Calculated properties

We ran PBEsol ΔSCF on r²SCAN+rVV10 geometries on a surface Mg atom (bonded to 5 O, and to F of the adsorbate; 2.2 Å below the adsorbate-free surface's top heavy atom; one of 2 alike) beside reacted hexafluorobutadiene (split into C4F5 (on Mg and O) and F (on Mg)) on bare, unpassivated (100) MgO (coverage 0.71 per nm²) (remark: its lab check passed, but had no case like this; other products may be lower) and found that its core-level Mg 2p3/2 binding-energy shift (relative to the substrate's own line) is 0.37 eV.